1. electron-impact fragmentation of WO2F2 gas into the cation WOF2⁺ and the atomic anion O⁻: CCSD(T)//ωB97X-D3(BJ) (remark: not checked against measurements) 0 K thermochemical limit for the reaction 14.91 eV
2. TiN(111) with a complete O monolayer at the would-be N positions and 1/3 ML of H bound to O, surface O atom (bonded to 2 H; accepting an H bond from O, donating 2 H bonds to O; 2.1 Å above the adsorbate-free surface's top heavy atom) beside reacted OH (split into O (on Ti) and H2O (with OH from the slab, with no bond to the surface)), adsorbed at an areal density of 1.08/nm²: r2SCAN+rVV10 (remark: an idealized termination; other products may be lower) r(O-H) 0.97 Å, d_min(H···O) as H-bond donor 2.13 Å, H···A distance as acceptor A in O–H···A 1.67 Å
3. amorphous InGaZnO4 quenched at 270 K/ps, O atom (bonded to 2 In, 1 Ga and 1 Zn; 2.75 Å from the defect) at interstitial H (charge -1; as H on metal; nearest metals Zn at 1.6 Å, Ga at 2.4 Å, Ga at 2.6 Å, Zn at 3.3 Å and Zn at 3.4 Å): HSE06 on r2SCAN geometries (remark: such values missed their lab check; a learned potential made the glass; usually not the lowest form at this charge; includes a lasting rearrangement of the glass) ¹⁷O quadrupole coupling C_Q (eQV_zz/h) -1.34 MHz
4. gas-phase WO2Cl2···Zn(C2H5)2 adduct formed prior to ligand exchange to WO2(C2H5)Cl and Zn(C2H5)Cl, spin multiplicity 1: r2SCAN-D4//ωB97X-D3(BJ) (remark: not checked against measurements) ΔH(298 K) relative to separated reactants -23.4 kJ mol⁻¹
5. gas-phase dissociative electron attachment e⁻ + SnMe2(vinyl) → SnMe(vinyl)⁻ + CH3: B2GP-PLYP-D3(BJ)//ωB97X-D3(BJ) (remark: not checked against measurements) 0 K thermochemical limit for the reaction 0.65 eV
6. α-cristobalite SiO2(101) surface with 4.9 Si-H groups per nm², butanethiol adsorbed, 1.63 nm² surface unit cell, gas-phase pressure of 10 Pa: transition-state theory on ωB97M-V//r2SCAN+rVV10 (remark: not checked against measurements) log10(equilibrium coverage) of the molecularly adsorbed species at 250 °C, as a fraction of sites and with reactions neglected -8.8
7. alpha-As2Te3 in C2/m, H on Te's site, on the 4i site with 3 As neighbours at a mean 2.80 Å, with the pure elements as reservoirs: rev-vdW-DF2 with HSE06 band edges (remark: a lower state may be missing; not checked against measurements) formation energy (EF = Eg/2) 0.99 eV, preferred defect charge q with the electron chemical potential at mid-gap 1 e
8. MoO2I* → MoOI* + O* on Mo(110): harmonic transition-state theory on optB88-vdW//rev-vdW-DF2 (remark: the same calculation in rev-vdW-DF2 missed its lab check on barriers; the saddle has no imaginary mode on a rigid slab; an earlier saddle may be higher) common logarithm of the rate constant of the back reaction in s⁻¹ per site, at 300 °C and unit coverages 6.7
9. gaseous VCl3(OEt): ωB97M-V//PBE0-D3(BJ) multiplicity (2S + 1) of the ground state 2
10. the aqueous cleavage of the Ta-O bond of TaO(OH)2-OTaO(OH)2 (a cluster model of Ta2O5) by HF with H3O⁺, 3 further explicit waters, etchant at 1 mol/L, its parts already together, an alternative to the lowest path found, a path on which the metal first binds the new group: r2SCAN-D4/SMD//B3LYP-D4 (remark: this method missed its lab check; the metal has fewer neighbors than in many solids, so may react far more easily than its film; the metal may hold too few waters; ωB97M-V's barriers on metals are below measured ones; forms with a further bridge, which can be much lower, were left out) Δ‡G at 25 °C (greatest increase from the reactants or any preceding local minimum) 72.3 kJ mol⁻¹
11. Si2CN4 in Aea2, #41, B interstitial, chemical potentials referenced to the elemental phases: rev-vdW-DF2 with HSE06 band edges (remark: a lower state may be missing; not checked against measurements) formation energy (EF = Eg/2) 2.68 eV, preferred defect charge q with the electron chemical potential at mid-gap 0.00 e
12. amorphous HfO2 surface with an OH density of 6.7 nm⁻², tetrakis(dimethylamido)hafnium adsorbed on a full inhibitor layer of iodoethane (bound by EtI → C2H5* + I*; 1.7 per nm²), less one molecule per cell,, in-plane cell area 1.19 nm²: transition-state theory on ωB97M-V//r2SCAN+rVV10 (remark: not checked against measurements; one patch of a glass that a learned potential made; with estimated vibrations) activation energy for molecular desorption from the Arrhenius equation at 250 °C 1.66 eV, log10(k_des/s⁻¹) for molecular desorption at 150 °C 2.9, log10(k_des/s⁻¹) for molecular desorption at 250 °C 6.7, log10(k_des/s⁻¹) for molecular desorption at 350 °C 9.3
13. 3C-SiC in F-43m, #216, B substituting for C, 3C polytype, charge 0, spin 1/2, about C1 symmetry, nucleus: C with 4 Si at 1.88 to 1.91 Å, 3.04 Å from the atom with the most spin: r2SCAN on HSE06 geometries (remark: in a test radical the isotropic part was over 25% off the all-electron value) ¹³C isotropic hyperfine parameter a_iso 14.1 MHz, ¹³C anisotropic hyperfine parameter b (A∥ = a + 2b) 6.10 MHz
14. Ir in Fm-3m, #225, (310)-oriented surface, 15.8 Å thick slab, relaxed (1×1) surface, cleaved between atomic layers 0.61 Å apart, Ir atom 1.60 Å below the topmost atom: DFT-r2SCAN z − z_bulk (z along the outward surface normal) 0.04 Å, displacement parallel to the surface from the ideal bulk site 0.01 Å, partial charge from Bader analysis 0.04 e, closest Ir–Ir separation 2.583 Å
15. regular Si-Si bond with added H and Cl near the interface of SiO2 on Si(001) (model 2), d_int = 1.9 Å (in Si, from interface #1): DFT-HSE06 (remark: one site in one model) net spin moment, q = +1 1 Bohr magnetons, maximum on-site spin moment from Hirshfeld partitioning, on Si, charge state +1 0.38 Bohr magnetons
16. the reaction Rh(EtCp)(CO)2* → Rh(CO)2* + (EtCp)* on Rh(111): harmonic transition-state theory on optB88-vdW//rev-vdW-DF2 (remark: the same calculation in rev-vdW-DF2 missed its lab check on barriers; it probably has a faster way to split; DFT didn't follow the whole path) log₁₀ of the forward rate constant kf (s⁻¹) at 200 °C 10.0, log₁₀ of the forward rate constant kf (s⁻¹) at 300 °C 10.5, log₁₀ of the forward rate constant kf (s⁻¹) at 400 °C 10.8, common logarithm of the rate constant of the back reaction in s⁻¹ per site, at 300 °C and unit coverages 5.7, log10 of the fraction of gas-phase collisions with the surface that lead to reaction at 300 °C 0.0
17. c-Si, B-H pair (B(Si)–H(i)), charge 0, C3v symmetry, local vibrational mode: the 2nd highest of 3, 2-fold degenerate: RPBE at r2SCAN's lattice harmonic vibrational frequency (64-site supercell, single k-point) 664 cm⁻¹
18. gas-phase electron-impact dissociative ionization InH2(NH3) + e⁻ → H⁺ + InH(NH3) + 2e⁻: PBE0-D3(BJ)//ωB97X-D3(BJ) (remark: not checked against measurements) 0 K thermochemical limit for the reaction 15.26 eV
19. ThCr2Si2-type SrCo2Si2, r²SCAN geometry: LAK + Boltzmann transport with a constant mean free path (remark: the same calculation in r2SCAN missed its lab check; the mean Hall coefficient's sign depends on the scattering that is assumed) ordinary Hall coefficient R0 at 295 K in a weak field parallel to a (negative for electron-like carriers) 3.68 ×10⁻¹⁰ m³/C, initial slope dρ_H/dB of the ordinary Hall resistivity at 295 K for B ∥ c (negative if electron-like) -4.86 ×10⁻¹⁰ m³/C, ordinary ⟨RH⟩ (295 K, B → 0, orientation average) 0.835 ×10⁻¹⁰ m³/C
20. rutile GeO2, Al substituting for Ge, q = -1, n_def = 1 × 10²⁰ cm⁻³, no scattering by free carriers: PBEsol (partly with r2SCAN force constants) + T-matrix and Boltzmann transport (remark: the same calculation in r2SCAN missed its lab check on dopants that give free carriers; the defect's scattering is probably a little low) mean phonon-defect scattering rate at 1.5 THz (force-constant perturbation only) 0.045 ns⁻¹, mean phonon-defect scattering rate at 2 THz (force-constant perturbation only) 0.12 ns⁻¹, mean phonon-defect scattering rate at 3 THz (force-constant perturbation only) 0.71 ns⁻¹, mean phonon-defect scattering rate at 4 THz (force-constant perturbation only) 3.4 ns⁻¹, mean phonon-defect scattering rate at 6 THz (force-constant perturbation only) 17 ns⁻¹, mean phonon-defect scattering rate at 8 THz (force-constant perturbation only) 16 ns⁻¹
21. amorphous InZnO_x (In/Zn = 5/1), O atom (bonded to 4 In and 1 Zn at 2.03 to 2.58 Å), quenched sample no. 2, free of defects: r2SCAN with semicore states (remark: such values missed their lab check; a learned potential made the glass) ¹⁷O quadrupole coupling C_Q (eQV_zz/h) -0.77 MHz
22. perovskite CdTiO3, stress-free, space group Pna21, pseudocubic axes a ≤ b ≤ c: r2SCAN+rVV10 (remark: not checked against measurements) average polar displacement of Ti along a 0.000 Å, average polar displacement of Ti along b 0.000 Å, average polar shift of Ti in the c direction 0.076 Å
23. gas-phase dissociation TaCl4(OEt)⁻ → TaCl3(OEt) + Cl⁻: ωB97M-V//ωB97X-D3(BJ) (remark: not checked against measurements) D(0 K) 2.49 eV
24. (0001) graphite surface, one impact of a neutral 5 eV Ar atom, incidence angle 45° from the surface normal, impact parameters 1.42 and 0.43 Å to two top-layer C atoms, slab at 0 K: r2SCAN molecular dynamics (remark: the total energy wasn't well conserved; one trajectory, not a mean) maximum recoil energy Er,max of C slab atoms 0.43 eV